HfV₂Sn₃ (Cmcm)
functional: PBE
largest atomic spin magnetic moment: 0.000 μ_B

AlGaS₂Se (Cmc2₁)
functional: r²SCAN+D3(BJ)
mass density: 3.883 g/cm3
average nearest-neighbor distance: 2.301 angstrom
lattice constant a: 3.660 angstrom
b: 18.91 angstrom
cell parameter along the c axis: 5.927 angstrom
mean distance d_avg of the 6 nearest atoms from the Al site: 2.474 angstrom

Hg₄ZnSe₄Te (Imm2), (001)-plane biaxial strain: +1%
functional: SevenNet-l3i5 (machine-learned potential)
mean atomic volume: 31 Å^3/atom

Y2SnTe4 (Cm), at 0.5 GPa
functional: revM06
computed energy gap: 2.4 eV

SbB₃N₄ (Cm), in the AlB₃N₄ lattice
functional: HLE17
computed minimum vertical band gap: 0.894 eV

MnFePtCo (Imm2), uniaxially strained by -2.4% along [100]
functional: r2SCAN
magnetization M: 0.0 μB/atom

Co₇Al (Fm3̄m), (001)-plane biaxial strain: +1.6%
functional: AM05
magnetization M: 1.3 μB/atom

Ni₄GeSi₃ (P4mm)
functional: OFR2
formation enthalpy: -0.3 eV per atom

Ge₂Si₇C (Imm2), [010]–[100] shear strain: +1.5%
functional: MACE-MPA-0 (machine-learned potential)
energy difference ΔE with respect to the unstrained lattice: 0.371 meV per atom
shearing stress (τ): 0.424 GPa

carbon dioxide (CO₂) (Pbcn)
functional: r2SCAN
computed energy gap: 7.2 eV

MgHg₃Se₄ (Pc), +2% strain along [001], no Poisson relaxation
functional: HSE06
computed minimum vertical band gap: 0.544 eV

Li2SrNb2O7 (I4/mmm)
functional: r2SCAN
formation enthalpy: -3.0 eV per atom

RbNaSc₂S₄ (P6̄m2)
functional: r2SCAN
mean atomic volume: 22 Å^3/atom

HfMo2Se8 (P-3m1)
functional: r²SCAN+D3(BJ)
lattice constant a: 7.530 angstrom
cell parameter along the c axis: 6.342 angstrom
mass density: 5.343 g/cm3
average nearest-neighbor distance: 2.323 angstrom

BaAg₂Si (P6₃/mmc)
functional: LDA (VWN)
computed energy gap: 0.0 eV

SnTiTe₄ (P2/m)
functional: rev-vdW-DF2
near-Fermi-level density of states (DOS, window half-width ≈ 0.2 eV): 0.572 states/eV per atom